DFT results

[r²SCAN] Ta₅N₆ [P6₃/mcm, No. 193], bound F–vacancy pair, with the vacancy on the Ta site,, lowest in energy of the symmetry-distinct Ta sites, F coordination: 2 Ta + 4 N (remark: not checked against measurements; the real crystal is probably full of vacancies, unlike this ideal one; includes the vacancy's move to another kind of site; a site further from the vacancy may bind it more): binding energy of interstitial F to the vacancy (positive if they attract, without zero-point energy) = 0.04 eV, binding energy of interstitial F to the vacancy (positive if they attract, with zero-point energy) = 0.03 eV